Simulation summary

r2SCAN meta-GGA run on Bi2WO6 (Aea2) (remark: has imaginary modes) finished: largest imaginary phonon frequency = -36 cm-1, largest phonon frequency in the Brillouin zone = 989 cm-1
r2SCAN+U run on MnTaO4 (P2/c) (remark: has imaginary modes) finished: largest imaginary phonon frequency = -139 cm-1, largest phonon frequency in the Brillouin zone = 807 cm-1